Mg4Pt2Ga3, (100) film, about 14 Å thick (on the ordered crystal's own axes), with Li for the outermost Mg; GGA-PBEsol; mean nearest-neighbour (NN) spacing: 2.611 Å; thickness between the outermost atoms: 12.29 Å; substituent–host NN distance in the slab: 2.683 Å
CaRuRhC₂ [#119], (100) surface, d_slab = 11.1 Å; SOGGA; density of states within about 0.2 eV of the Fermi energy: 0.341 states/eV per atom
CaCdC₂O₆ [#148], Ag replacing Ca, sublattice concentration 1/4; DD-RSH-CAM; total spin magnetic moment of the cell: 1 Bohr magnetons; largest atomic spin magnetic moment: 0.757 Bohr magnetons
CaPdSeO6 [P312], (11-20) surface, 10.0 Å film; r²SCAN; electron affinity χ: 5.91 eV
YRuSb2 [P4/nmm]; PET-MAD-S 1.6 (machine-learned potential); ΔEf: -0.68 eV atom⁻¹
BaSn₂Ge₂ [#139]; r²SCAN; a: 5.005 Å; unit cell dimension c: 11.43 Å; crystal density: 6.030 g cm⁻³; mean nearest-neighbour (NN) spacing: 3.025 Å; smallest interatomic separation: 2.757 Å
ordered HfAs₀.₅P₀.₅ [#194], (11-20) surface, d_slab = 9.2 Å; HSE06; density of states within about 0.2 eV of the Fermi energy: 0.319 states/eV per atom
Sr₂P [#227], (110) surface, d_slab = 11.0 Å; MS-B86bl (remark: doubtful: it includes the strain energy of another functional's geometry); surface energy σ: 0.62 J m⁻²
Y₄CNO₂ [#139], neutral interstitial N, 32-site supercell, all Δμ = 0 relative to the elemental phases; PET-MAD-S 1.6 (machine-learned potential); formation enthalpy: -0.51 eV
LiTlSe₂ [#122], (110) surface, d_slab = 8.4 Å; HSE06; calculated band-gap energy: 2.13 eV
Sr₂ScTaO₆ [#12], Mo replacing Ta, sublattice concentration 1/4; r²SCAN+rVV10; substitutional energy: 4.06 eV
Cu₂SnTe₃ [#8], Ag replacing Cu, sublattice concentration 1/10; HSE12s; density of states within about 0.4 eV of the Fermi energy: 0.057 states/eV per atom
SrAuSbTe₃ [#11], (010) surface, d_slab = 4.4 Å; HSE12; calculated Eg^dir: 1.609 eV
BaMg₂Ge₂ [#139], Pb replacing Mg, sublattice concentration 1/10; LDA (remark: doubtful: it includes the strain energy of another functional's geometry); substitutional energy: 0.86 eV
LaCo₄Al [#187], Ge replacing Al, sublattice concentration 1/6; r²SCAN; substitutional energy: -0.18 eV
SrMg₆La₅, (001)-oriented slab, ≈8-Å-thick layer, film plane {110} in the underlying cubic frame; PBEsol+SOC (remark: doubtful); density of states within about 0.2 eV of the Fermi energy: 1.353 states/eV per atom
CaRu₂O₆ [#162]; MACE-MPA-0 (machine-learned potential); lowest zone-center optical phonon frequency (negative if imaginary): 104.0 cm^-1
LaPd₂Al₄Si [#129], Au replacing Pd (5-fold site), sublattice concentration 1/8; HSE06; density of states within about 0.4 eV of the Fermi energy: 0.277 states/eV per atom
La₂Ag₄ZnGa₃ [#115], neutral La vacancy, 30-site supercell, all Δμ = 0 relative to the elemental phases; SevenNet-0 (machine-learned potential); formation enthalpy: 2.95 eV
Nb₄W₂C₅ [#5], Se replacing C (site 4 of 5), sublattice concentration 1/15; MACE-MPA-0 (machine-learned potential); substitutional energy: 2.38 eV
Ca2AuO2Br [R-3m], (11-20) surface, 9.4 Å film; WC; calculated band-gap energy: 2.49 eV
RuBiSb [#14], (010) surface, d_slab = 6.8 Å; HSE12s; electron affinity χ: 4.52 eV
CdI2-type SiS2 [P-3m1], Cd substituting for Si, 1 in 9; r²SCAN+rVV10; substitutional energy: 2.74 eV
LaIr₄B₄ [#86]; SG4; density of states within about 0.4 eV of the Fermi energy: 0.342 states/eV per atom
Mg₂LaPd₂ [#139], (100) surface, d_slab = 10.3 Å; r²SCAN; surface energy σ: 1.03 J m⁻²
Cr₅Al [#123], (110) surface, d_slab = 4.1 Å; r²SCAN (remark: doubtful); mean nearest-neighbour (NN) spacing: 2.551 Å; film thickness measured between the outermost atomic centers: 2.287 Å; smallest interatomic separation: 2.521 Å
Rb2K2BeAs2, (11-20) film, about 8 Å thick (on the ordered crystal's own axes), with Mg for the outermost Be; GGA-PBEsol; mean nearest-neighbour (NN) spacing: 2.865 Å; thickness between the outermost atoms: 6.646 Å; substituent–host NN distance in the slab: 2.449 Å
GdCuOSe [#129], (100) surface, d_slab = 3.9 Å; LDA+U+SOC; total magnetic moment per atom: 1.74 μB per atom
ZrNi₆Si₄ [#187], Ga replacing Si (6-fold site), sublattice concentration 1/12; r²SCAN; a: 6.537 Å; unit cell dimension c: 3.599 Å; average distance from the dopant site to its 6 nearest neighbors: 2.397 Å; relative variation of the volume per atom: 0.666 %
Pt₂Pd₂Sn, (100)-oriented slab, film thickness ca. 9 Å, Miller indices {100} in the underlying tetragonal lattice, Cu substitution at the outermost Pd positions; BEEF-vdW; work function: 4.95 eV
IrBiS [#29], (100) surface, d_slab = 9.2 Å; r²SCAN+rVV10+SOC; work function: 4.58 eV
Ga₂GeSe [#122]; SevenNet-0 (machine-learned potential); V/N: 24.6 A^3/atom